DFT results

Formula & Case & Theory & Largest H–B–O bond angle [°] \\
\hline
gaseous BH3(OH2)⁺ & doublet, cation of: aquatrihydridoboron & ωB97X-D3(BJ) & 115 \\